Calculated properties

When SnGe2SiO8 (C2/m) is calculated with r2SCAN, the volume is 9.5 Å³/atom.
We ran PBEsol on BaAg2Te2 (P-3m1) (remark: doubtful) and found that its ε(0) is 15.1.
When barium calcium gold silicide (BaCaAu4Si4) (Cmmm) is calculated with r2SCAN+rVV10, the density of electronic states g(E) within roughly 0.4 eV on either side of the Fermi level is 0.324 states/eV per atom.
When InNi2Ga intermetallic (P4/mmm) is calculated with r2SCAN, the bulk resistivity × MFP, basal plane is 7.613 10⁻¹⁶ Ω m² and the product of resistivity and electron mean free path along the c direction is 10.78 10⁻¹⁶ Ω m².
We ran LDA on tetradymite-type Hf2PTe2 (R-3m) and found that its formation enthalpy is -1.08 eV per atom.
When strontium aluminum carbide (SrAl2C2) (P-3m1) is calculated with PBEsol, the orientationally averaged refractive index in the long-wavelength limit is 3.206.
We ran PBEsol on MgCuZn intermetallic (I4mm) and found that its volume is 14.7 Å³/atom.
When MgPb4Se4S (Immm) is calculated with PET-MAD-S 1.6 (machine-learned potential), the G_Hill is 24.20 GPa, the VRH-averaged elastic modulus E is 62.57 GPa, the frequency of the highest optical mode at Γ in the computed cell is 246.6 1/cm, the polycrystalline Poisson's ratio ν (Hill average) is 0.293, the longitudinal acoustic velocity (polycrystalline average) is 3.367 km s⁻¹ and the transverse elastic wave velocity in the polycrystal is 1.822 km s⁻¹.
We ran DD-r2SCANH+SOC on aluminum gallium telluride (AlGaTe3) (P21/m) and found that its calculated bandgap is 1.47 eV.
When SnGe3S2Se6 (Pm) is calculated with BEEF-vdW, the formation enthalpy is -0.16 eV per atom.
We ran PBEsol+DMFT on VSiC2 (R3m) (on the lattice of MoSiC2) and found that its largest screened d-shell local moment in the paramagnetic phase is 0.239 Bohr magnetons, its largest instantaneous d-shell magnetic moment is 1.713 Bohr magnetons and its ratio of the quasiparticle effective mass to the band mass is 1.228.
We ran r2SCAN on titanium zinc silicide (TiZn2Si) (P4/mmm) (+2% biaxial strain in the (001) plane, other dimensions held) and found that its calculated bandgap is 0.00 eV.
We ran r2SCAN on sodium lithium selenide (NaLi3Se2) (P-4m2) and found that its directionally averaged hole effective mass (harmonic mean) is 0.736 m0.
We ran N12 on iron palladium carbide (Fe3PdC) (Pm-3m) and found that its volume is 10.7 Å³/atom.
We ran PET-OMAD-S (machine-learned potential) on W2GeP (P4mm) and found that its volume is 14.4 Å³/atom.
We ran r2SCAN on potassium rhodium sulfide (KRhS2) (R-3m) and found that its volume is 23.5 Å³/atom.